## strontium cobalt tungstate in P21/c
r2SCAN+U results
r.m.s. amplitude of vibration of tungsten parallel to the a axis at 298 K: 0.058 Å
b-axis RMS displacement of W at 298 K: 0.058 Å
rms displacement of W along c at 298 K: 0.060 Å
r.m.s. amplitude of vibration of oxygen parallel to the a axis at 298 K: 0.089 Å
b-axis RMS displacement of O at 298 K: 0.094 Å
rms displacement of O along c at 298 K: 0.092 Å

## OsY4Br4 in C2/c
r2SCAN+rVV10 results
r.m.s. amplitude of vibration of bromine parallel to the a axis at 298 K: 0.117 Å
b-axis RMS displacement of Br at 298 K: 0.114 Å
rms displacement of Br along c at 298 K: 0.119 Å